Calculated properties

At the DFT (PBEsol) level, VNiSi (Pnma, #62) shows a DOS within ~0.4 eV of EF of 0.798 states/eV per atom, a G_VRH of 98.10 GPa, a Young's modulus E in the Hill approximation of 255.4 GPa, a Poisson's ratio νH in the Hill approximation of 0.302, a vL (polycrystal) of 7.331 km s⁻¹ and a transverse acoustic velocity vT in polycrystalline form of 3.906 km s⁻¹.

According to DFT (PBEsol), MgCuF₆ (C2/m, #12) has an average volume per atom of 13.3 Å³ per atom.

According to PET-MAD-S 1.6 (machine-learned potential), Au₂Cu (Cmcm, #63) has an average volume per atom of 15.8 Å³ per atom.

According to DFT (PBEsol), CaCu₄P₂ (R3̄m, #166) has a DOS within ~0.2 eV of EF of 0.208 states/eV per atom.